Simulation summary

With MACE-MPA-0 (machine-learned potential), we obtain for NbTiSr2O6 (P4/mmm, tetragonal) (-2.4% biaxial strain in the (110) plane, other dimensions held) an energy relative to the unstrained cell of 20.18 meV/atom and a mean in-plane stress, positive in tension of -11.09 GPa.
Calculations on 8H-SiC (P63mc) (started as P63mc (form 1)) with DFT-PBEsol yield a computed band gap of 1.65 eV. Experiment gives it a band gap of 2.86 eV (8H, indirect, exciton gap).
With SevenNet-l3i5 (machine-learned potential), we obtain for PtNi2Co2Si3 (Pm, monoclinic) (remark: doubtful: it relaxed to a cell whose proportions differ from the given one's by over 8%; without LO-TO splitting) a highest zone-center phonon of 443 cm-1.
With DFT-PBE, we obtain for Ni2PdCo2Fe5 (P4/mmm, tetragonal) (at 4 GPa) a magnetic moment of 1.88 μB/atom.